PET-OMat-S (machine-learned potential) run on cubic Rb3TaSe4 [I-43m, #217] (remark: doubtful: the cell is unstable against strain in DFT) finished: elastic constant C11 = 30.25 GPa, elastic constant C12 = 3.25 GPa, elastic constant C44 = -2.13 GPa
r2SCAN meta-GGA run on TiNbN2 [P4/mmm], +0.8% biaxial strain in the (001) plane finished: lattice constant a = 3.096 Å, lattice constant c = 4.303 Å, density = 6.797 g/cm³, mean distance to the nearest neighbour = 2.152 Å, shortest distance from Ti to its first shell of neighbours = 2.152 Å, longest distance from Ti to its first shell of neighbours = 2.189 Å
r2SCAN+D3(BJ) run on monoclinic Sc2BiSbTe6 [Cm, #8] finished: mean distance from the Te site to its first shell of neighbours = 3.035 Å
r2SCAN meta-GGA run on monoclinic ordered Ga0.25Al0.75N [C2/m, #12] finished: volume = 8.5 Å³ per atom
HSE06+D3(BJ) run on monoclinic hafnium triselenide [P21/m, #11], -1% biaxial strain in the (001) plane finished: theoretical band gap = 0.83 eV [observed: unstrained HfSe3 (ZrSe3 type, P21/m): optical gap 1.02 eV (diffuse reflectance spectroscopy)]
HSE06 hybrid DFT run on monoclinic SrAg2SnS3Se [P2, #3] finished: onset of strong absorption (10 per μm) = 2.864 eV, reflectance at 589 nm = 21.82 %, refractive index at 589 nm = 2.753, extinction coefficient at 589 nm = 0.023, refractive index at 193 nm = 2.329, extinction coefficient at 193 nm = 1.690
GGA-PBEsol run on tetragonal TiTaRu2Al4 [P4mm, #99] finished: formation energy = -0.34 eV per atom
r2SCAN meta-GGA run on Sc6S2OSe6 [Imm2], -3.6% biaxial strain in the (001) plane, other dimensions held finished: theoretical band gap = 2.51 eV